DFT results

With r2SCAN, we obtain for AgAsF6 (Fm-3m) a mass per unit volume of 3.40 g cm⁻³, a ΔE vs. competing phases of 25 meV/atom and a cohesive energy E<sub>c</sub> of 3.43 eV/atom. With r²SCAN+U, we obtain for Sr<sub>2</sub>MnZrO<sub>6</sub> (Fm-3m) a mass per unit volume of 5.58 g cm⁻³. With r2SCAN, we obtain for Ti5VIr6 (Immm) a mass per unit volume of 13.56 g cm⁻³, a ΔE vs. competing phases of -18 meV/atom, a cohesive energy E<sub>c</sub> of 6.82 eV/atom and a density of states at the Fermi energy of 0.42 per eV per atom. Calculations on MgVO<sub>2</sub> (R-3m) with r²SCAN+U yield a mass per unit volume of 4.61 g cm⁻³ and a ΔE vs. competing phases of -1 meV/atom. With r2SCAN, we obtain for La<sub>12</sub>Co<sub>6</sub>Cu (Im-3) a mass per unit volume of 6.70 g cm⁻³, a ΔE vs. competing phases of 92 meV/atom, a cohesive energy E<sub>c</sub> of 4.16 eV/atom and a density of states at the Fermi energy of 0.90 per eV per atom. Calculations on Cu<sub>4</sub>ZrSe<sub>4</sub> (P-43m) with r2SCAN yield a mass per unit volume of 5.87 g cm⁻³, a ΔE vs. competing phases of 57 meV/atom and a cohesive energy E<sub>c</sub> of 4.07 eV/atom. Calculations on Ti<sub>5</sub>NbC<sub>5</sub> (Cm) with r2SCAN yield a mass per unit volume of 5.24 g cm⁻³, a ΔE vs. competing phases of -18 meV/atom, a cohesive energy E<sub>c</sub> of 7.13 eV/atom and a density of states at the Fermi energy of 0.31 per eV per atom. With r2SCAN, we obtain for YCo<sub>2</sub>H<sub>6</sub> (P6/mmm) a mass per unit volume of 5.13 g cm⁻³, a cohesive energy E<sub>c</sub> of 3.38 eV/atom and a density of states at the Fermi energy of 0.081 per eV per atom. With r2SCAN, we obtain for Ti<sub>4</sub>NbN<sub>4</sub> (I4/m) a mass per unit volume of 5.89 g cm⁻³, a ΔE vs. competing phases of 31 meV/atom, a cohesive energy E<sub>c</sub> of 6.63 eV/atom and a density of states at the Fermi energy of 0.43 per eV per atom. Calculations on ScAlTe<sub>3</sub> (Ama2) with r²SCAN+rVV10 yield a mass per unit volume of 4.52 g cm⁻³, a ΔE vs. competing phases of 18 meV/atom and a cohesive energy E<sub>c</sub> of 4.06 eV/atom. With r2SCAN, we obtain for Li<sub>7</sub>Ti<sub>5</sub>O<sub>12</sub> (C2/m) a mass per unit volume of 3.71 g cm⁻³, a ΔE vs. competing phases of 12 meV/atom, a cohesive energy E<sub>c</sub> of 5.72 eV/atom and a density of states at the Fermi energy of 0.13 per eV per atom. Calculations on Mg<sub>7</sub>In<sub>5</sub> (C2/m) with r2SCAN yield a mass per unit volume of 4.46 g cm⁻³, a ΔE vs. competing phases of 46 meV/atom, a cohesive energy E<sub>c</sub> of 2.08 eV/atom and a density of states at the Fermi energy of 0.38 per eV per atom. Calculations on NbSi (Pnma) with r2SCAN yield a mass per unit volume of 6.54 g cm⁻³, a ΔE vs. competing phases of 60 meV/atom, a cohesive energy E<sub>c</sub> of 6.14 eV/atom and a density of states at the Fermi energy of 0.54 per eV per atom. Calculations on ordered Hg<sub>0.25</sub>Cd<sub>0.75</sub>Te (P-43m) with r²SCAN+rVV10 yield a mass per unit volume of 6.28 g cm⁻³, a ΔE vs. competing phases of 4 meV/atom and a cohesive energy E<sub>c</sub> of 2.27 eV/atom. With r2SCAN, we obtain for LiFeP (P4/nmm) (no spin) a mass per unit volume of 3.96 g cm⁻³, a cohesive energy E<sub>c</sub> of 3.75 eV/atom and a density of states at the Fermi energy of 0.454 per eV per atom. With r²SCAN+U, we obtain for K<sub>2</sub>Fe<sub>4</sub>O<sub>7</sub> (P-31m) a mass per unit volume of 4.26 g cm⁻³ and a ΔE vs. competing phases of -5 meV/atom.